Simulation summary

crystal; space group; theory; minimum CB to CB+1 separation ΔE_min around the CBM [eV]; effective electron mass m_n* in the direction of lowest mass [m0]; heaviest principal electron mass [m0]; absolute CBM offset between spin channels [eV]; energy of the next band above the CBM at the same k-point, relative to the CBM [eV]; closest approach in energy of the top valence band to the next lower band around the VBM [eV]
monoclinic NaTlS3; Cm; r²SCAN+rVV10; 1.86; 0.28; 1.00; 0.00; 2.19; 0.89
trigonal ordered KTe0.5S1.5; P-3; r²SCAN+rVV10; 0.00; 2.35; 2.68; 0.00; 0.13; 0.19
monoclinic Tl2Ge2Se5; C2/c; r²SCAN+rVV10; 0.05; 0.82; 1.98; 0.00; 0.29; 0.03
Sm2(CN2)3; C2/m; r²SCAN+rVV10; 1.17; 0.31; 5.41; 0.00; 1.62; 0.40
ScPS4; P-1; r²SCAN+rVV10; 0.52; 0.81; 5.08; 0.00; 0.70; 0.01
monoclinic Ag2Al2SeS3; C2; r²SCAN+rVV10; 0.68; 0.22; 0.24; 0.00; 0.73; 0.19
LiSr2ReN4; P21/m; r²SCAN+rVV10; 1.00; 0.55; 2.25; 0.00; 1.11; 0.21
orthorhombic YMoO3; Pnma; r²SCAN+U+rVV10; 0.36; 0.95; 1.51; 0.00; 0.47; 0.00
orthorhombic Cd2ZnS3; Imm2; r²SCAN+rVV10; 2.56; 0.17; 0.18; 0.00; 2.70; 0.00
tetragonal NaInGeSe4; I-4; r²SCAN+rVV10; 1.08; 0.26; 0.34; 0.00; 1.21; 0.14
orthorhombic In2TeS2; Cmc21; r²SCAN+rVV10; 0.81; 0.15; 0.28; 0.00; 0.89; 0.07
tetragonal MgCdZn2Se4; I-4; r²SCAN+rVV10; 1.39; 0.15; 0.16; 0.00; 1.46; 0.00
Sc2TeS2; Immm; r²SCAN+rVV10; 0.42; 0.45; 1.02; 0.00; 0.85; 0.42
orthorhombic RbYCdS3; Cmcm; r²SCAN+rVV10; 0.17; 0.36; 0.97; 0.00; 0.36; 0.00
monoclinic CaGeSe2; Pm; r²SCAN+rVV10; 0.47; 0.21; 1.19; 0.00; 0.64; 1.92
orthorhombic BiScS3; Pnma; r²SCAN+rVV10; 0.38; 0.27; 0.71; 0.00; 0.47; 0.00